DFT results

We ran r²SCAN on Al2Au (Fm-3m) (fluorite-type structure, in tension along [110], other stresses relaxed) and found that its Au-Al bond length (most elongated bond of this type) under a tensile strain of 0% is 2.600 Å, its Au-Al bond length (most elongated bond of this type) under a tensile strain of 1% is 2.607 Å, its Au-Al bond length (most elongated bond of this type) under a tensile strain of 2.5% is 2.621 Å, its Au-Al bond length (most elongated bond of this type) under a tensile strain of 5% is 2.650 Å, its Au-Al bond length (most elongated bond of this type) under a tensile strain of 7.5% is 2.684 Å and its Au-Al bond length (most elongated bond of this type) under a tensile strain of 10% is 2.722 Å.